Computed values

formula, symmetry, case, functional, result
VW8, I4/mmm, "(110) surface, 6.6 Å film", DFT (r2SCAN), WF 4.92 eV
niobium molybdenum silicide (NbMoSi), "Pnma, #62", -, mBEEF, average DOS within approximately ±0.4 eV of the Fermi level 0.651 states/eV per atom